Simulation summary

Formula & Space group & Case & Theory & Calculated band gap [eV] & expt. \\
\hline
Mg1 Pb1 Sn2 Te4 & P2/m & (001) in-plane biaxial strain of +4.5% & HSE & 0.2 & - \\
Cd4HgS4Te & Imm2 & - & HSE & 1.1 & - \\
rutile niobium dioxide & P4$_2$/mnm & - & LAK & 0.0 & NbO2 (I41/a): band gap = 0.88 eV \\
Sc1 Sn1 Te1 & P4/nmm & at 2 gigapascals & HSE & 0.0 & - \\
Cd1 Pb4 S3 Se2 & I4mm & - & HSE & 0.8 & - \\
Hf2 Ni1 Ru1 & P4/mmm & - & r²SCAN & 0.0 & - \\
Fe2 In1 Y3 & P4/mmm & - & TASK & 0.0 & - \\
Ga2 Ge1 O4 & Ama2 & - & AK13 & 4.4 & - \\
tetragonal zircon BiVO4 & I41/amd & - & vdW-DF-cx & 2.7 & - \\
Al3 Ir2 La1 & P6/mmm & - & HSE & 0.0 & - \\
Li2NbAsO6 & R-3 & - & GGA-PBEsol & 2.6 & - \\
Cd1 F6 Sn1 & P312 & - & DD-RSH-CAM & 10.2 & - \\